First-principles data

Compound	Space group	System	Theory	Remark	Result
Ho$_2$O$_{14}$S$_2$Te$_2$Zn	P$\bar{1}$	-	r2SCAN meta-GGA	-	mean on site force constant (Ho) 212 N/m; mean on site force constant (Zn) 152 N/m; mean on site force constant (Te) 493 N/m; mean on site force constant (S) 1237 N/m; mean on site force constant (O) 305 N/m
CsCuSe$_4$Sm$_2$	Cmcm	-	r²SCAN+rVV10	-	mean phonon frequency (Cs) 74 cm-1; mean phonon frequency (Sm) 102 cm-1; mean phonon frequency (Cu) 112 cm-1; mean phonon frequency (Se) 139 cm-1
GdNbO$_6$Sr$_2$	P2$_1$/c	-	r2SCAN meta-GGA	-	mean phonon frequency (Sr) 129 cm-1; mean phonon frequency (Gd) 143 cm-1; mean phonon frequency (Nb) 247 cm-1; mean phonon frequency (O) 375 cm-1
SrCaZr2O6	Cmmm	-	r2SCAN meta-GGA	has imaginary modes	electronic permittivity 4.26; refractive index 2.06; birefringence 0.024; reflectance below the gap 0.121; electronic polarisability 16.9 Å³ per formula unit; highest polar longitudinal frequency 768 cm-1
AsIn$_2$P	I$\bar{4}$2d	temp. 600 K	r²SCAN+rVV10	-	lattice thermal conductivity (a) 13 W/(m K); lattice thermal conductivity (b) 13 W/(m K); lattice thermal conductivity (c) 12 W/(m K)
YHfPd4Al2	P-6m2	-	PBEsol with spin–orbit coupling	-	plasma energy 4.6 eV; root mean square Fermi speed 0.49 ×10⁶ m/s; states of both spins at Fermi level 0.59 per eV per atom; electron phonon coupling lambda 0.36; transport electron phonon coupling 0.38; phonon energy below which half of the transport coupling lies 15 meV
SrSbAsO6	P312	-	r2SCAN meta-GGA	-	elastic constant (C11) 264 GPa; elastic constant (C12) 116 GPa; elastic constant (C13) 55.5 GPa; elastic constant (C33) 127 GPa; elastic constant (C44) 44.4 GPa; elastic constant (C15) 19.1 GPa
Ba$_6$STe$_5$	C2/m	temp. 600 K	r²SCAN+rVV10	-	lattice thermal conductivity 1.6 W/(m K); isotopically pure lattice thermal conductivity 1.6 W/(m K); lattice thermal conductivity in 100 nm grains 1.3 W/(m K); lattice thermal diffusivity 1.6 mm²/s; isochoric heat capacity 1.00 MJ/(m³ K); heat capacity weighted anharmonic linewidth percent of frequency 4.5
Ag$_8$SeTe$_3$	P1	-	r²SCAN with spin–orbit coupling	The undoped crystal's own electrons and holes change the coefficient by 10 μV/K or more up to 10¹⁹ per cm³ at 600 K and up to 10²⁰ at 900 K, and the second set's often at heavier doping and lower temperature too. Those values, of which some even have their sign reversed, hang on the gap, and on giving electrons and holes the same relaxation time. r2SCAN usually makes a gap too narrow. HSE06 gives these bands a gap of 0.56 eV	undoped carriers of each sign (300 K) 4.3e+16 per cm³; undoped carriers of each sign (600 K) 2.2e+18 per cm³; undoped carriers of each sign (900 K) 1e+19 per cm³
BrCuSe$_2$	P2$_1$/c	temp. 300 K	r²SCAN+rVV10	-	lattice thermal conductivity 1.1 W/(m K); isotopically pure lattice thermal conductivity 1.1 W/(m K); lattice thermal conductivity in 100 nm grains 0.84 W/(m K); lattice thermal diffusivity 0.67 mm²/s; isochoric heat capacity 1.59 MJ/(m³ K); heat capacity weighted anharmonic linewidth percent of frequency 2.5
CrGa$_2$S$_4$	P$\bar{1}$	temp. 300 K	r²SCAN+rVV10	-	lattice thermal conductivity 9.0 W/(m K); isotopically pure lattice thermal conductivity 9.1 W/(m K); lattice thermal conductivity in 100 nm grains 5.7 W/(m K); lattice thermal diffusivity 4.9 mm²/s; isochoric heat capacity 1.84 MJ/(m³ K); heat capacity weighted anharmonic linewidth percent of frequency 1.3
MgS$_4$Zn$_3$	P$\bar{4}$3m	temp. 300 K	r2SCAN meta-GGA	-	cubic forces at classical thermal displacements percent of harmonic 20; four phonon percent of heat carrying phonons scattering 12; tunnelling percent of conductivity 1
MgHgSi2As4	I-4	-	r2SCAN meta-GGA	-	largest Pockels coefficient 4.78 pm/V; largest n3r 188 pm/V; largest n3r over the permittivity along the field 12.9 pm/V
rock-salt HoN	-	-	r2SCAN meta-GGA	-	electron Frohlich coupling 0.569; electron polaron binding 38 meV; electron polaron mass 0.21 m_e; hole Frohlich coupling 0.844; hole polaron binding 57 meV; hole polaron mass 0.56 m_e
GaLi$_3$O$_5$Si	Pna2$_1$	-	HSE06 hybrid DFT	-	electronic permittivity 2.69; refractive index 1.64; birefringence 0.027; reflectance below the gap 0.059; electronic polarisability 8.72 Å³ per formula unit
Pt3Cd	Cmmm	-	r2SCAN meta-GGA	-	rms displacement along one axis at 298 K (Pt) 0.073 Å; rms displacement along one axis at 298 K (Cd) 0.074 Å
CuNi$_2$O$_8$P$_2$	P$\bar{1}$	-	r²SCAN+U	without LO-TO splitting	highest zone-center phonon frequency 1106 cm-1
Ca$_2$GaZn$_3$	Cm	-	r2SCAN meta-GGA	-	resistivity rise at 300 K 0.35 % per K; resistivity at 77 K 4.3 μΩ cm; resistivity of 8nm wire along best of three axes at 300 K 34 μΩ cm; current weighted mean free path at 300 K 9.2 nm; Drude lifetime at 300 K 12 fs; electronic thermal conductivity by Wiedemann Franz at 300 K 31 W/(m K)
KCuPO4	Cmce	-	r2SCAN meta-GGA	-	net magnetic moment 0.00 μB/atom
CoO$_6$TiY$_2$	P2$_1$/c	-	r²SCAN+U	-	highest phonon frequency 695 cm-1; mean phonon frequency 340 cm-1; Debye temperature of the mean phonon frequency 651 K; widest phonon gap 29 cm-1; zero point energy 63.2 meV/atom; isochoric specific heat at 298 K 0.515 J/(g K)
AlS$_7$VY$_3$	P6$_3$	temp. 300 K	r2SCAN meta-GGA	-	lattice thermal conductivity within one 100 nm grain (a) 1.2 W/(m K); lattice thermal conductivity within one 100 nm grain (b) 1.2 W/(m K); lattice thermal conductivity within one 100 nm grain (c) 2.2 W/(m K)
ClH$_2$NdO$_2$	P2$_1$/m	-	r2SCAN meta-GGA	-	formation energy -2.28 eV/atom
SrIn2SnO6	R-3	at 300 K	r2SCAN meta-GGA	-	frequency below which heat is carried in 100 nm grains (50%) 80 cm-1; frequency below which heat is carried in 100 nm grains (90%) 181 cm-1
F$_4$MgV	Cmmm	temp. 300 K	r²SCAN+U	-	frequency below which heat is carried (50%) 119 cm-1; frequency below which heat is carried (90%) 258 cm-1